## LuYRh2 [Fm-3m]
DFT-PBEsol results
logarithmic average phonon frequency ω_log: 10.4 meV
twice the first moment of the Eliashberg function α²F(ω): 17 meV²